Computed values

* Li_i in amorphous Al2SiO5, charge +1, mean over cells: r2SCAN+rVV10 on r2SCAN geometries (remark: not checked against measurements; a learned potential made the glass) effective migration barrier over 10 Å, measured from the lowest site 1.45 eV
* La_i in amorphous LaAlO3, charge +3, mean over cells: DFT (r2SCAN) (remark: not checked against measurements; a learned potential made the glass) effective migration barrier over 10 Å, measured from the lowest site 4.09 eV
* Cd_i in amorphous InGaZnO4, charge +2, mean over cells: DFT (r2SCAN) (remark: not checked against measurements; a learned potential made the glass; a lower path may be missing) effective migration barrier over 10 Å, measured from the lowest site 2.90 eV
* interstitial Na atom in a-SiO2 with an OH:Si ratio of 1:6, charge +1, mean over cells: r2SCAN+rVV10 on r2SCAN geometries (remark: not checked against measurements; the glass is a bond-switching model) effective migration barrier over 10 Å, measured from the lowest site 0.62 eV
* additional Sb atom in F-doped silica glass (SiOF) with 7% F, charge 0, mean over cells: DFT (r2SCAN) (remark: not checked against measurements; the glass is a bond-switching model) effective migration barrier over 10 Å, measured from the lowest site 1.90 eV
* interstitial K in amorphous SiBCN containing 8% H, charge +1, mean over cells: HSE06 on r2SCAN geometries (remark: not checked against measurements; the glass is a bond-switching model; the guest binds to a flaw of the glass in some cells) effective migration barrier over 10 Å, measured from the lowest site 1.46 eV
* Rb_i in amorphous Al2O3, charge +1, mean over cells: HSE06 on r2SCAN geometries (remark: not checked against measurements; a learned potential made the glass; a lower path may be missing) effective migration barrier over 10 Å, measured from the lowest site 4.77 eV
* one In interstitial in hydrogenated amorphous silicon carbide, a-SiC:H, at 42% H, charge 0, mean over cells: DD-PBE0 on r2SCAN geometries (remark: not checked against measurements; the glass is a bond-switching model) effective migration barrier over 10 Å, measured from the lowest site 1.92 eV
* Ba_i in amorphous InGaZnO4, charge +2, mean over cells: PBEsol on r2SCAN geometries (remark: not checked against measurements; a learned potential made the glass; a lower path may be missing) effective migration barrier over 10 Å, measured from the lowest site 3.91 eV
* Mo_i in amorphous Si2N2O, charge +1, mean over cells: r2SCAN+rVV10 on r2SCAN geometries (remark: not checked against measurements; a learned potential made the glass; the guest binds to a flaw of the glass in some cells; an electronic state is unsure) effective migration barrier over 10 Å, measured from the lowest site 3.34 eV
* Cu_i in amorphous Na2Si2O5, charge +1, mean over cells: r2SCAN+rVV10 on r2SCAN geometries (remark: not checked against measurements; a learned potential made the glass; a saddle is unconfirmed; a lower path may be missing) effective migration barrier over 10 Å, measured from the lowest site 1.87 eV
* Al_i in amorphous Al3O3N, charge +1, mean over cells: PBEsol on r2SCAN geometries (remark: not checked against measurements; a learned potential made the glass; charge or spin leaves the guest in some cells; a lower path may be missing) effective migration barrier over 10 Å, measured from the lowest site 2.89 eV
* an extra Cu atom in amorphous SiO2 with one OH group to six Si, charge +1, mean over cells: PBEsol on r2SCAN geometries (remark: not checked against measurements; the glass is a bond-switching model) effective migration barrier over 10 Å, measured from the lowest site 1.03 eV
* one Mo interstitial in phosphorus-doped silica glass with one P per eight Si, charge 0, mean over cells: PBEsol on r2SCAN geometries (remark: not checked against measurements; the glass is a bond-switching model; a lower path may be missing; an electronic state is unsure; a saddle is unconfirmed) effective migration barrier over 10 Å, measured from the lowest site 3.64 eV
* additional Sn atom in F-doped silica glass (SiOF) with 7% F, charge +1, mean over cells: r2SCAN+rVV10 on r2SCAN geometries (remark: not checked against measurements; the glass is a bond-switching model; a lower path may be missing) effective migration barrier over 10 Å, measured from the lowest site 1.02 eV
* Ru_i in amorphous Al3O3N, charge +1, mean over cells: HSE06 on r2SCAN geometries (remark: not checked against measurements; a learned potential made the glass; an electronic state is unsure) effective migration barrier over 10 Å, measured from the lowest site 2.56 eV